Computed values

According to r²SCAN+rVV10, the band of the symmetric C-H stretch of CH3 bonded to Si (2 modes per cell) at the reacting site after the step O-H* + SiMe3(NC4H8) → O-SiMe2(NC4H8)* + CH4 on α-cristobalite SiO₂(101) slab bearing 4.9 single silanols (≡Si-OH) per square nanometer of surface (1.6 nm² cell) (remark: not checked against measurements; the product may have lower forms) has an IR band intensity per simulation cell (electric field along the surface normal) of 3.1 km/mol.